Calculated properties

IGZO [#10], Fᵢ, ordered cation arrangement, most stable geometry at each charge q | HSE06 (remark: not checked against measurements) | formation energy relative to the unstrained crystal at -1.5% hydrostatic volume strain, charge -1, Fermi energy at the valence band edge 100 meV | formation energy relative to the unstrained crystal at +1.5% hydrostatic volume strain, charge -1, Fermi energy at the valence band edge -105 meV | strain-induced shift in formation energy under -2% in-plane biaxial strain on (001), q = -1, E_F = E_VBM 376 meV | strain-induced shift in formation energy under +2% in-plane biaxial strain on (001), q = -1, E_F = E_VBM -411 meV | ΔE_f (q = -1, E_F = E_VBM) at -1% strain under uniaxial stress along [100] 46 meV | ΔE_f (q = -1, E_F = E_VBM) at +1% strain under uniaxial stress along [100] -44 meV
(Ga2Al)≡N• dangling bond near the Si₃N₄/polar Al₀.₂₅Ga₀.₇₅N interfaces, 1.0 Å into the Al0.25Ga0.75N from interface 2, the N face, (000-1), of Al0.25Ga0.75N against Si3N4, total charge 0, reaction: N• + H2 → N-H + H | HSE06 (remark: one path at one site in one model; the dangling bond's spin starts on another atom; the bonds that change differ from those named; the released atom ends up bonded, not free; an end point may not be fully relaxed; the path dips below its start; the path dips below its end; not checked against measurements) | reaction energy -0.38 eV
CC(CF₃)O on the (211) surface of rhodium | optB88-vdW//rev-vdW-DF2 (remark: the same calculation in rev-vdW-DF2 missed its lab check) | formation energy relative to CH₄(g), H₂O(g), HF(g) and H₂(g) 4.44 eV
F_i defect in amorphous In-Ga-Zn oxide, cation ratio In:Ga:Zn = 2:1:2, site where it relaxes to a fluoride ion in charge state -1, F coordinated to two In atoms at 2.14 and 2.19 Å, E_F at the CBM, relative to ½F₂ | DD-PBE0 (remark: a learned potential made the glass; not checked against measurements; one site in one model) | formation energy at charge -1 -3.56 eV
Al/Al(1 ML)/Ru(0001) with the overlayer pseudomorphic, single adatom | transition-state theory on r2SCAN+rVV10 (remark: not checked against measurements; the added element's arrangement is assumed) | site-to-site jump frequency per path along the easiest direction at 25 °C 9.2e+08 s⁻¹ | site-to-site jump frequency per path along the easiest direction at 100 °C 5.5e+09 s⁻¹ | site-to-site jump frequency per path along the easiest direction at 250 °C 4.2e+10 s⁻¹ | site-to-site jump frequency per path along the easiest direction at 400 °C 1.3e+11 s⁻¹
Gd-substituted TiO₂ in the brookite phase (2 Gd replacing Ti, 1 O vacancy, 16-f.u. cell), lowest-energy configuration found, zero stress, space group P1 | HSE06 on r2SCAN+rVV10 geometries (remark: not checked against measurements; the brookite cell is partly reconstructed; the brookite cell's phonons weren't tested; 4f levels left out) | calculated band-gap energy 4.3 eV
the gas-phase reaction P(OtBu)3 → P(OH)(OtBu)2 + Me2C=CH2 | PBE0-D3(BJ) | transition-state imaginary wavenumber (magnitude) 1272 cm^-1 | C-H distance of the breaking bond at the TS 1.236 Å | O-C distance of the breaking bond at the TS 2.293 Å | forming O-H bond length in the transition state 1.461 Å
the gas-phase reaction Si(tBu)(NMe2)3 → SiH(NMe2)3 + Me2C=CH2 | transition-state theory on PBE0-D3(BJ) (remark: not checked against measurements) | log10 of the high-pressure-limit unimolecular rate constant k∞ in s⁻¹ at 200 °C -26.0 | log10 of the high-pressure-limit unimolecular rate constant k∞ in s⁻¹ at 300 °C -19.2 | log10 of the high-pressure-limit unimolecular rate constant k∞ in s⁻¹ at 400 °C -14.5
α-AlF3 [R-3c], Zr on Al's site | DD-RSH-CAM | nearest-neighbour Zr–F distance, charge state +1 1.96 Å | off-center distance of the Zr dopant, charge state +1 0.01 Å | nearest-neighbour Zr–F distance, charge state 0 2.02 Å | off-center distance of the Zr dopant, charge state 0 0.00 Å | nearest-neighbour Zr–F distance, charge state -1 1.93 Å | off-center distance of the Zr dopant, charge state -1 0.59 Å
ZnO (space group P63mc) with 2.08% Al occupancy of the Zn sites (8.8×10²⁰ Al atoms per cm³), periodically repeated neutral dopants, lattice constants fixed at the undoped r2SCAN values, no SOC | HSE06 on r2SCAN geometries (remark: not checked against measurements) | Fermi level relative to the conduction band minimum 1.030 eV
gaseous MnF2, name: manganese difluoride | PBE0-D3(BJ)//ωB97X-D3(BJ) (remark: not checked against measurements) | IP_vert 11.60 eV | adiabatic ionization potential 11.07 eV | EA (vertical) 0.96 eV | AEA 0.97 eV | vertical electron detachment energy of the anion 1.03 eV
elementary step W(CH₃)₂* + O* → W(CH₂)(CH₃)* + OH* on W(110) | r2SCAN+rVV10//rev-vdW-DF2 (remark: this method puts whole depositions too far uphill) | surface reaction energy ΔE, each adsorbate in its own cell 1.09 eV